Compound, Case, Functional, Remark, Result
elementary step CN* -> C* + N* on the Rh(100) surface, -, optB88-vdW//rev-vdW-DF2, the same calculation in rev-vdW-DF2 missed its lab check, activation barrier from the adsorbed reactant 1.76 eV
N2H4(ads) → 2 NH2(ads) on Ru(0001) with 5.9 preadsorbed Cl atoms per nm², 1.02 nm² cell, optB88-vdW//rev-vdW-DF2, the same calculation in rev-vdW-DF2 missed its lab check on clean surfaces' barriers, "activation barrier from the adsorbed reactant 0.46 eV; reverse activation barrier from the separately adsorbed products 1.58 eV; energy of the transition state less that on the clean surface, both relative to the gas -0.03 eV"